normal O site near the interface of an amorphous Al2O3 film on amorphous In3GaZn2O8, 2.3 Å into the amorphous In3GaZn2O8 from interface 1, total charge +1, reaction: O-H → H on another O, sought towards the channel's middle
functional: r²SCAN + harmonic transition-state theory
remark: one path at one site in one model; the reactants have a lower arrangement; only H's modes are counted, with one too many at the saddle; no tunnelling; not checked against measurements
KIE (k_H/k_D) of the forward reaction at 125 °C: 1.5
KIE (k_H/k_D) of the forward reaction at 400 °C: 1.3

SiO2 on 3C-SiC(001), model's 3 Si atoms bonded to two C, one H and one O in the 3C-SiC in a stack
functional: PBEsol on HSE06 geometries
remark: atoms' shifts narrowly missed their lab check; one small model of the interface; the frozen core made Si's shifts 12% too large in test molecules
mean initial-state Si 2p binding-energy shift (relative to the mean line inside the 3C-SiC): -0.34 eV
lowest initial-state Si 2p binding-energy shift (relative to the mean line inside the 3C-SiC): -0.48 eV
highest initial-state Si 2p binding-energy shift (relative to the mean line inside the 3C-SiC): -0.15 eV

the reaction SiCl2F* → SiClF* + Cl* on Si-terminated IrSi(011) (axes b < a < c)
functional: rev-vdW-DF2
remark: this method missed its lab check
energy barrier for the surface reaction from the adsorbed initial state: 0.01 eV

amorphous InGaZnO_x (In/Ga/Zn molar ratio 1/3/2), In atom (neighbours O at 2.12, 2.12, 2.15, 2.18 and 2.20 Å; nearest metal Ga at 2.97 Å; 3.4 Å from the defect) at an O vacancy holding two H (charge +1; as two H on metals; the missing O was bonded to 1 In, 1 Ga and 2 Zn; nearest metals Ga at 1.7 Å, Zn at 1.9 Å, Zn at 2.3 Å, In at 2.8 Å and Zn at 3.5 Å)
functional: HSE06 on r²SCAN geometries
remark: a learned potential made the glass; this method's Ga and In couplings were 30 to 70% too small in two measured radicals; the isotropic part lacks core polarization; this form is never the stable one in HSE06
¹¹⁵In isotropic hyperfine coupling constant: -7.7 MHz
smallest-magnitude principal value of the ¹¹⁵In hyperfine tensor: -3.1 MHz
¹¹⁵In hyperfine coupling tensor principal component (intermediate in magnitude): -9.6 MHz
¹¹⁵In hyperfine coupling tensor principal component (largest in magnitude): -10.5 MHz

gaseous ZrClI, name: chloroiodozirconium
functional: B2GP-PLYP-D3(BJ)//ωB97X-D3(BJ)
remark: the singlet is spin-contaminated, so the true gap is probably about twice this
E(singlet) − E(triplet): 0.16 eV

H/Ru(0001) (θ = 1 ML, fcc hollows), reaction SiMe3(NMe2) → SiMe3* + NMe2* (SiMe3(NMe2) = (dimethylamino)trimethylsilane), 1.01 nm² surface unit cell, gas-phase pressure of 10 Pa
functional: transition-state theory on optB88-vdW//r²SCAN+rVV10
remark: r2SCAN+rVV10 missed its lab check on sticking probabilities; another reaction may be faster; the product can fall back, so it assumes a further step that takes 1 s; with estimated vibrations
log10(r_net / s⁻¹) per site at 150 °C, competing reactions neglected: -21.5
log10(r_net / s⁻¹) per site at 250 °C, competing reactions neglected: -20.0
log10(r_net / s⁻¹) per site at 350 °C, competing reactions neglected: -18.9
log10(r_net / s⁻¹) per site at 450 °C, competing reactions neglected: -18.1

Al2Cu (space group I4/mcm, no. 140), boron at an interstitial site, B2H6/H2 atmosphere at 1 bar per gas, in the absence of compound formation
functional: RPBE on rescaled r²SCAN geometries
remark: not checked against measurements; beyond the dilute limit, so only a formal value
common logarithm of the equilibrium B-to-host atom ratio in solid solution at 400 °C: -1.6
common logarithm of the equilibrium B-to-host atom ratio in solid solution at 800 °C: 1.2

polar orthorhombic HfO2 (space group Pca2_1, no. 29), vacant hafnium site, spin-polarized, total moment 0 μB at charge state 0 and 1 μB at charge state -1
functional: r²SCAN
remark: the same atoms are lower as another defect; a lower electronic state was found; the carrier changes its orbital on the way; one vibration describes it poorly; from an extrapolated curve; such barriers missed their lab check, and real ones can be far lower
classical electron capture barrier at charge 0 from the configuration coordinate diagram: 0.00 eV

the gas-phase dissociation GeCl2(OiPr) → GeCl(OiPr) + Cl
functional: B2GP-PLYP-D3(BJ)//ωB97X-D3(BJ)
remark: not checked against measurements
bond dissociation energy at 0 K: 1.82 eV

N vacancy near the interface of Si3N4 on the polar faces of GaN, 4.0 Å inside the a-Si3N4 layer, measured from interface 2 with the N-face (000-1) of GaN, site bonded to 3 Si atoms
functional: HSE06
remark: one site in one model; the defect moves or rebonds away from this site
total spin magnetization in charge state -1: 0.00 μB
shortest Si–Si internuclear distance across the vacancy with defect charge q = -1: 2.63 Å

decomposition of chemisorbed or physisorbed HCO to surface-bound CO and H on Co/Si-terminated CoSi(100)
functional: r²SCAN+rVV10//rev-vdW-DF2
remark: not checked against measurements; the slab's lower magnetic state isn't used
reaction energy with each species adsorbed separately: -0.82 eV

SiClI/MoSi2(110) (tetragonal phase, Mo/Si-terminated)
functional: r²SCAN+rVV10//rev-vdW-DF2
remark: the same calculation in rev-vdW-DF2 missed its lab check; some starts fell apart, so it may be short-lived
formation energy relative to HCl(g), SiH4(g), HI(g) and H2(g): -2.91 eV

amorphous InGaZnO_x (In/Ga/Zn molar ratio 1/1/2), Zn atom (bonded to 4 O; 3.99 Å from the defect) at interstitial H (charge -1; as a hydroxyl; nearest metals Zn at 2.6 Å, Zn at 2.6 Å, Ga at 2.6 Å, Ga at 2.6 Å and In at 2.9 Å)
functional: HSE06 on r²SCAN geometries
remark: such values missed their lab check; a learned potential made the glass; metals trap two of the electrons, and in HSE06 such forms are almost never as stable as charge +1; includes a lasting rearrangement of the glass
⁶⁷Zn quadrupolar coupling constant C_Q: 27.7 MHz

orthorhombic Co2P
functional: optB88-vdW//rev-vdW-DF2
remark: not checked against measurements; a lower electronic state may exist
ΔH_f(298 K) from Co(s) and P(s, black), harmonic approximation: -0.463 eV atom⁻¹

Cu (fcc) Σ=3 asymmetric tilt boundary, GB planes (11-1)/(-1-15), rotation axis [1-10]
functional: r²SCAN
remark: not checked against measurements; a lower structure may exist
ideal work of separation: 2.72 J/m²

aqueous reaction in which H2O2 combined with HCl oxidizes the silicon–silicon bond of Si(SiH3)2(OH)-SiH3 (a molecular model of silicon), stepwise oxidation by 1 molar preassociated etchant with 3 added explicit waters
functional: ωB97M-V/C-PCM//B3LYP-D4
remark: this method missed its lab check
ΔG_RC relative to isolated reactants (T = 25 °C): 19.4 kJ/mol
G(TS1) − G(separated reactants) for Si–O bond formation with H transfer at 25 °C: 109.0 kJ/mol
ΔG of the adduct intermediate with respect to the separate reactants at 25 °C: 109.7 kJ/mol
relative free energy ΔG of transition state 2 (2 H transfers accompanying Si–O formation and rupture of Si–Si and O–O) at 25 °C with the separated reactants taken as zero: 128.3 kJ/mol
product-complex free energy at 25 °C, referenced to the free reactants: -515.6 kJ/mol